Simulation summary

| Crystal | Case | Functional | Remark | Result |
|---|---|---|---|---|
| (Al, Ta) co-doped rutile TiO2 with 1 Al and 1 Ta on Ti sites in 8 formula units | most stable configuration found, cell and ions fully relaxed, Cm symmetry | r²SCAN+rVV10 | not checked against measurements | average Ti bond length 1.950 angstrom; shortest nearest-neighbour bond length at Ti sites 1.829 angstrom; effective coordination number (ECoN) of Ti 5.8; largest deviation of Ti from its ideal lattice site 0.16 angstrom; average Al bond length 1.919 angstrom; shortest nearest-neighbour bond length at Al sites 1.889 angstrom |
| rutile TiO2 | (001) film strained 50% of the way to the lattice of RuO2, space group P42/mnm | r²SCAN+rVV10 | not checked against measurements | average Ti bond length 1.946 angstrom; shortest nearest-neighbour bond length at Ti sites 1.945 angstrom; effective coordination number (ECoN) of Ti 6; largest deviation of Ti from its ideal lattice site 0.00 angstrom; largest deviation of O from its ideal lattice site 0.01 angstrom |